Simulation summary

crystal	symmetry	functional	result
Ti-Ta compound TiTa2	No. 139	r2SCAN meta-GGA	mass per unit volume 12.78 g/cc; average nearest-neighbour interatomic distance 2.825 Å; cell length a 3.332 Å; c 9.591 Å; mean bond length between the Ta site and its 13 nearest neighbours 3.009 Å
calcium osmium oxide (Ca2OsO6)	No. 147	DFT (PBEsol)	GH 24.89 GPa; Hill Young's modulus EH 67.85 GPa; elastic stiffness constant C11 170.6 GPa; elastic stiffness constant C12 70.50 GPa; elastic stiffness constant C13 33.56 GPa; elastic stiffness constant C33 139.1 GPa